With rev-vdW-DF2, we obtain for the dissociation of adsorbed WOI2 into adsorbed WI2 and O on W(110) (remark: further bonds break past the saddle) a r(W···O) of the scissile bond in the transition structure of 2.37 angstrom, a rigid-slab imaginary frequency at the first-order saddle point, given as a positive number of 24 1/cm, a net charge on the adsorbate at the saddle point (Bader partitioning) of -1.31 e and a zero-point energy contribution to the forward activation barrier of -0.01 eV.
With rev-vdW-DF2, we obtain for the reaction W(OH)Cl4* → WCl4* + OH* on Si-terminated tetragonal WSi2(112) (remark: the surface itself rearranges; a reactant or product has no intact minimum) a r(W···O) of the scissile bond in the transition structure of 3.16 angstrom, a rigid-slab imaginary frequency at the first-order saddle point, given as a positive number of 236 1/cm, a net charge on the adsorbate at the saddle point (Bader partitioning) of -1.74 e and a zero-point energy contribution to the forward activation barrier of -0.03 eV.